Within B2GP-PLYP-D3(BJ)//ωB97X-D3(BJ), the gas-phase dissociative ionization e⁻ + GaMe2(OEt) → GaMe(OEt)⁺ + CH3 + 2 e⁻ (remark: not checked against measurements) is found to have a thermochemical threshold energy at 0 K of 9.51 eV.